Simulation summary

Ta$_3$S$_2$ (Aem2); r2SCAN with spin–orbit coupling (remark: The undoped crystal's own electrons and holes change the coefficient by 10 μV/K or more up to 10²⁰ per cm³ at 300 K, up to 10²⁰ at 600 K and up to 10²¹ at 900 K, and the second set's often at heavier doping and lower temperature too. Those values hang on the overlap, and on giving electrons and holes the same relaxation time. r2SCAN can close a real gap. HSE06 gives these bands no gap); undoped thermopower at 300 K with ∇T along a -29 μV K⁻¹; undoped thermopower at 600 K with ∇T along a -30 μV K⁻¹; undoped thermopower at 900 K with ∇T along a -24 μV K⁻¹; intrinsic Seebeck coefficient along the b axis at 300 K 43 μV K⁻¹; intrinsic Seebeck coefficient along the b axis at 600 K 48 μV K⁻¹; intrinsic Seebeck coefficient along the b axis at 900 K 39 μV K⁻¹